Calculated properties

When a substitutional K impurity at the B site (K_B) in h-boron nitride (space group P63/mmc, No. 194) is calculated with r2SCAN+rVV10, the minimum K–N interatomic distance in charge state -1 is 2.54 Å, the off-centre displacement of the K atom at charge -1 is 1.20 Å, the minimum K–N interatomic distance in charge state -2 is 2.42 Å and the off-centre displacement of the K atom at charge -2 is 1.16 Å.
When K on Si's site in α-Si3N4 (space group P31c) (on the 6c site with 4 N neighbours at a mean 1.74 Å) is calculated with DD-RSH-CAM (remark: this charge state isn't settled), the minimum K–N interatomic distance in charge state +1 is 2.52 Å, the off-centre displacement of the K atom at charge +1 is 2.92 Å, the minimum K–N interatomic distance in charge state 0 is 2.50 Å, the off-centre displacement of the K atom at charge 0 is 2.37 Å, the minimum K–N interatomic distance in charge state -1 is 2.51 Å and the off-centre displacement of the K atom at charge -1 is 2.28 Å.